{"compound": "methylated silica glass (SiCOH) with three Si atoms for every two methyl groups (simulation cell Si27C18O45H54)", "system": "reaction Si-CH3 + H2 → Si-H + CH4 of one molecule with one Si-CH3 bond, at one 1.84 Å bond picked as typical, with the attacked Si bonded to 3 O and 1 C, and the leaving C to 3 H and 1 Si at angles of 110°, 110° and 111° to the bond, in the product", "method": "r2SCAN+rVV10", "remark": "the glass is a bond-switching model", "Bader atomic charge Q of the attacked silicon centre [e]": 3.12, "Bader charge of the molecule's attacking hydrogen [e]": -0.67}
{"compound": "H2O2 adsorbed on bare NiAl(110)", "system": "coverage 1.08 per nm², intact", "method": "rev-vdW-DF2", "remark": "at best metastable, as a reacted form is lower in r2SCAN+rVV10", "shortest bond from adsorbate O to surface Al [Å]": 2.00}
{"compound": "amorphous InGaZnO4 cooled from the melt at 3 K/ps", "system": "O vacancy (charge +1; the missing O was bonded to 3 In; nearest metals In at 2.1 Å, In at 2.2 Å, In at 2.3 Å, Zn at 2.9 Å and Ga at 3.4 Å)", "method": "DFT-r2SCAN", "remark": "not checked against measurements; a learned potential made the glass; this form is never the stable one in HSE06", "root-mean-square width of the entire electron spin resonance spectrum arising from indium, gallium and hydrogen hyperfine interactions [mT]": 278.7, "RMS field spread σ_B of the whole In, Ga and H EPR hyperfine pattern about its center of gravity (largest single-nucleus contribution excluded) [mT]": 78.4, "fractional spin participation ratio in a supercell of approximately 170 atoms": 0.069}
{"compound": "SiF4/CoSi2(111) (Si-terminated)", "method": "optB88-vdW//rev-vdW-DF2", "remark": "the same calculation in rev-vdW-DF2 missed its lab check", "ΔE_ads (negative for stable adsorption) [eV]": -0.28, "formation energy relative to HF(g), SiH4(g) and H2(g) [eV]": -5.64}
{"compound": "orthorhombic HfSi (hafnium monosilicide)", "space_group": "Pnma", "system": "substitutional Hf on the Si sublattice paired with a single Si vacancy", "method": "RPBE", "remark": "the same calculation in r2SCAN missed its lab check on diffusion in compounds", "activation energy for migration along [100] [eV]": 3.21, "total activation enthalpy of diffusion along [100], ΔH_f + ΔH_m, at stoichiometry and 300 °C [eV]": 8.85, "E_m along b [eV]": 1.76, "activation energy Q for diffusion ∥ b, defect formation energy plus migration barrier, stoichiometric compound at 300 °C [eV]": 7.40, "migration energy E_m (∥ c) [eV]": 3.21, "defect formation energy plus migration barrier along the c axis, stoichiometric crystal at 300 °C [eV]": 8.85}
{"compound": "zinc-blende gallium(III) arsenide", "system": "boron–hydrogen complex (B_Ga–H_i), in its lowest form at each charge", "method": "DFT-HSE06", "relaxation volume in charge state +1 with the Fermi level at the valence band maximum [Å³]": -9.4, "charge-state +1 relaxation volume, Fermi level pinned to the conduction band edge [Å³]": 9.5, "lower bound over defect orientations of the formation energy change per unit tensile biaxial strain in the (001) plane, charge +1, Fermi level at VBM [meV/%]": 26, "maximum dE_f/dε over defect orientations for biaxial tensile strain in the (001) plane, q = +1, E_F at the VBM [meV/%]": 60, "dE_f/dε for uniaxial stress ∥ [110] (ε > 0 in tension, q = +1, E_F = E_VBM, min. over orientations) [meV/%]": -12, "formation energy change per unit tensile strain under [110] uniaxial stress, highest value over orientations, q = +1, E_F at the valence band maximum [meV/%]": 40}
{"compound": "polar orthorhombic HfO2 (space group 29) with cation-site Mg at 9.38% and compensating O vacancies on 4.69% of the O sublattice", "system": "stress-free, one quasi-random Hf29Mg3O61 cell, single domain, axis 1 the long one and 3 along the polarization as counted from fluorite", "method": "r2SCAN+rVV10", "remark": "not checked against measurements; functionals disagree widely", "stress-form piezoelectric constant (e33) [C/m²]": -0.91}
{"compound": "H-covered Al(110) at a coverage of 4.4 H atoms/nm², starting from the clean surface", "system": "0.90 nm² cell", "method": "r2SCAN+rVV10", "remark": "a rebuilt layer, which a real surface needn't reach; from a provisional projection", "mean ICOHP of the intact Al–Al back bonds before modification, for surface Al bonded to 1 H of the added atoms [eV]": -2.21, "post-modification mean ICOHP of surviving Al-Al back bonds at surface Al bonded to 1 added H [eV]": -2.01}